First-principles data

TiV8 (space group I4/mmm) by DFT (r2SCAN) → net magnetic moment 0.00 μB per atom
Ca2Nb5O9 (space group P4/mmm) by DFT (r2SCAN) → net magnetic moment 0.00 μB per atom
In2SbP (space group I-42d) by HSE06+D3 → net magnetic moment 0.00 μB per atom
Hf4C3N (space group R-3m) by DFT (r2SCAN) → net magnetic moment 0.00 μB per atom